DFT results

With r2SCAN, we obtain for half-Heusler LiCdAs (F-43m) (remark: signs depend on the cell's orientation) a piezoelectric strain constant d14 of 0.2 pC/N.